First-principles data

(101) surface of α-cristobalite SiO2 with 4.9 Q³ silanols/nm², band of the bend of OH bonded to Si (mixed with the Si-O stretch of OH bonded to Si; motion of the slab's own bonds; the lower in wavenumber of 2 such; one mode per cell) at the reacting site before the step O-MoCl4* + H2O → O-MoCl3(OH)* + HCl (earlier: MoCl5 binds at O-H and loses Cl as HCl), 1.6 nm² cell
functional: r2SCAN+rVV10
remark: not checked against measurements
infrared intensity (per cell, field normal to the surface): 4.6 km/mol